Within r2SCAN, an O atom (bonded to 1 In and 2 Ga; to 2 In and 2 Ga without the defect; 2.40 Å from the defect) at an O vacancy holding two H (charge +2; as one H on metal and a hydroxyl; the missing O was bonded to 1 In and 2 Ga; nearest metals Ga at 1.9 Å, Ga at 2.1 Å, In at 2.3 Å, Zn at 2.9 Å and Zn at 3.1 Å) in amorphous InGaZnO4 (remark: such values missed their lab check; a learned potential made the glass; includes a lasting rearrangement of the glass) is found to have a quadrupole coupling C_Q of ¹⁷O of 4.35 MHz and a field-gradient asymmetry η of 0.27.